Simulation summary

r2SCAN+rVV10 predicts that AlAsSe (Pm) has a density of 3.77 g/cm³, an energy above competing phases of 79 meV/atom and a cohesive energy of 3.78 eV/atom.
r²SCAN gives In2(CN2)3 (R-3c) a formation energy of -0.04 eV/atom.
r2SCAN+rVV10 predicts that Y5Rh2Pt2 (Pnma) has a volume of 22.4 Å³/atom.
HSE06+D3 predicts that LiCuCdGeS4 (I-4) has a formation energy of -0.74 eV/atom.
r²SCAN gives MgAlGe (Pnma) a formation energy of -0.08 eV/atom.
r²SCAN predicts that TlSc8Se3S9 (P-3m1) has a density of 3.47 g/cm³, an energy above competing phases of 69 meV/atom, a cohesive energy of 5.24 eV/atom and a states at Fermi level of 0.31 per eV per atom.
r2SCAN+rVV10 gives Mg20Sb13 (P-1) a volume of 29.1 Å³/atom.
r2SCAN+rVV10 predicts that CaCoSi (P4/nmm) has a magnetic moment of 0.00 μB/atom.